DFT results

ωB97M-V/SMD//B3LYP-D4 with no outer waters run on aqueous [Zr(C3H6NO3)(OH)3(H2O)], distorted octahedral, singlet, ligand bound by 1 amine N and 1 carboxyl O, protonated at alcohol O; ligand, in any protonation state: L-serinate finished: IAO charge on Zr = 1.70 e, intrinsic atomic orbital charge on the L-serinate ligand = -0.41 e, mean IAO fragment charge per hydroxido ligand = -0.46 e, net IAO charge on the coordinated water molecule = 0.09 e, net atomic charge of the most positive H from IAO population analysis = 0.428 e